Q: What does RPBE on r2SCAN geometries give for dissolved Au in HfC (Fm-3m) (rich limits set by the pure elements or spontaneous vacancies, ignoring other compounds) (remark: not checked against measurements)?
A: The equilibrium activation energy of diffusion as an interstitial, from its most stable site (Hf-rich) is 7.49 eV and the equilibrium activation energy of diffusion as an interstitial, from its most stable site (C-rich) is 6.37 eV.

Q: What does PBEsol on r2SCAN geometries give for In interstitial migration in titanium monosilicide (Pnma, No. 62) (axes b < c < a) (remark: not checked against measurements)?
A: The migration barrier (along [100]) is 2.15 eV, the migration barrier (in all three dimensions) is 2.70 eV, the solution energy at the highest saddle (against bulk In) is 7.84 eV, the energy of the true interstitial above the lowest form, where it takes a host atom's site is 1.75 eV and the migration barrier as a true interstitial, never resting on a host atom's site is 0.94 eV.

Task: estimate the HSE06 on r2SCAN+rVV10 geometries result for polar orthorhombic (Pca21) HfO₂ with Y on 6.25% of the cation sites and Ta on 6.25% of the cation sites (Hf₂₈Y₂Ta₂O₆₄ SQS (one configuration), (001) film strained biaxially by -2%, collective polarization reversal, o-t-o path).
Answer: calculated band gap (at the transition state) 5.50 eV

Q: What does DD-PBE0 on HSE06 geometries give for W on Zr's site in monoclinic ZrO2 (P21/c) (charge 0, spin 1, about C1 symmetry, nucleus: Zr with 7 O at 2.05 to 2.28 Å, 3.44 Å from the atom with the most spin) (remark: not checked against measurements)?
A: The quadrupole coupling eQVzz/h of ⁹¹Zr is -21.3 MHz.

Task: estimate the HSE06 result for the N_O defect in cubic scandia (Ia-3, No. 206) (net magnetization 1 μB (q = +4), 2 μB (q = +3), metastable geometry for q = +4) (remark: may be a broken-symmetry spin state; one charge is never the lowest (negative U); an unsure charge correction; one charge would lose its carrier to a band; such energies were too low in their lab check).
Answer: vertical emission energy if radiative (electron capture at charge +4) 4.34 eV and vertical photoionization energy (hole release from charge +4) 1.37 eV

Task: estimate the G0W0@ωB97X-D3(BJ)//ωB97X-D3(BJ) result for gaseous Si(nPr) (name: propylsilicon) (remark: not checked against measurements).
Answer: binding energy of occupied level 7 (counted from the highest, with levels of like energy grouped) 14.1 eV, binding energy of occupied level 8 (counted from the highest, with levels of like energy grouped) 14.6 eV, binding energy of occupied level 9 (counted from the highest, with levels of like energy grouped) 15.5 eV, binding energy of occupied level 10 (counted from the highest, with levels of like energy grouped) 16.1 eV, binding energy of occupied level 11 (counted from the highest, with levels of like energy grouped) 19.8 eV and binding energy of occupied level 12 (counted from the highest, with levels of like energy grouped) 22.3 eV

Task: estimate the rev-vdW-DF2 on r2SCAN+rVV10 geometries result for one Kr atom in glassy Ga₂O₃ (at one cell's bottleneck, in a ring of 6 Ga and 6 O atoms, centred 1.96 Å from the nearest atom of the undisturbed glass, closest contact Kr to O 2.52 Å) (remark: not checked against measurements; a learned potential made the glass; bonds of the glass change; the barrier is only a lower bound for its path; a lower path may be missing).
Answer: barrier to permeation (highest point of the easiest path through the glass, relative to the free gas) 4.79 eV and barrier to diffusion (highest point of the easiest path through the glass, relative to the lowest site) 3.38 eV

Task: estimate the ωB97M-V//ωB97X-D3(BJ) result for the pre-reaction complex of the gas-phase protolysis Sn(NH₂)₂Cl₂ + NH₃ → Sn(NH₂)₃Cl + HCl (singlet state) (remark: not checked against measurements).
Answer: enthalpy at 298 K relative to the separated reactants -48.7 kJ/mol

Task: estimate the PBEsol ΔSCF on r2SCAN geometries result for the Hᵢ–Hᵢ complex in quartz-type germania (charge 0, atom: O with 2 Ge at 1.74 to 1.75 Å, 2.2 Å from the defect) (remark: such values missed their lab check).
Answer: core-level O 1s binding-energy shift (relative to the perfect crystal) -0.12 eV

Task: estimate the r2SCAN on HSE06 geometries result for a technetium-for-gallium substitution in cubic gallium(III) phosphide (charge -1, spin 1/2, about C3v symmetry, nucleus: P with 4 Ga at 2.35 to 2.37 Å, 6.02 Å from the atom with the most spin, mean of 3 alike).
Answer: net spin on the atom (in its Voronoi cell) 0.022 electrons

Q: What does HSE06 on r2SCAN+rVV10 geometries give for Pca2₁ Hf₀.₅Zr₀.₅O₂ with 3.12% Zn on cation sites, compensated by vacancies on 1.56% of O sites ((001) film, 0% biaxial strain, one Zr₁₆Hf₁₅ZnO₆₃ SQS, lowest-barrier unconstrained switching path found, 32 f.u.) (remark: not checked against measurements; the path passes a structure below both polar states)?
A: The switching barrier is 36.8 meV per formula unit.

Task: estimate the r2SCAN result for a Zn atom (bonded to 4 O; 3.56 Å from the defect) at an O vacancy (charge 0; the missing O was bonded to 2 In and 1 Zn; nearest metals In at 1.5 Å, In at 1.9 Å, Zn at 2.1 Å, Zn at 3.6 Å and In at 3.6 Å) in amorphous ternary oxide containing indium and zinc in a mole ratio of 2 to 1 (remark: such values missed their lab check; a learned potential made the glass; includes a lasting rearrangement of the glass).
Answer: quadrupole coupling C_Q of ⁶⁷Zn 28.8 MHz and field-gradient asymmetry η 0.81